DFT results

Formula & Symmetry & Method & Remark & E$_{mix}$ (ref. Cs$_{4}$SnS$_{4}$ and Cs$_{4}$SnTe$_{4}$, both P$\bar{4}$3m) [meV atom⁻¹] \\
\hline
Cs4SnTe2S2 & Cmm2 & PET-OMAD-S (machine-learned potential) & doubtful: the cell and its end members may not have kept one structure & 19.87 \\